Calculated properties

compound & symmetry & case & method & result \\
\hline
scheelite-type Mo2YNaO8 & I-4 & - & r2SCAN & K0 85 GPa \\
LuSb3O9 & Cc & - & r²SCAN+rVV10 & net magnetic moment μ 0.00 Bohr magnetons per atom \\
Hg2MgSe3 & Imm2 & - & r²SCAN+U & atomic volume 28.4 Å³ per atom \\
InHf6N & R-3 & (3-2-12)-oriented surface & r2SCAN & surface energy per unit area 1.79 J m-2 \\